formula, symmetry, case, method, remark, ⁶⁹Ga isotropic hyperfine coupling [MHz], "b(⁶⁹Ga) (axial hf term, A∥ = a + 2b) [MHz]"
wurtzite GaN, P63mc, "Ca on Ga's site next to S on N's site, charge +1, spin 1/2, about Cs symmetry, nucleus: Ga with 4 N at 1.93 to 1.95 Å, 3.34 Å from the atom with the most spin", DD-PBE0 on HSE06 geometries, the isotropic part lacks core polarization, -11.1, 0.53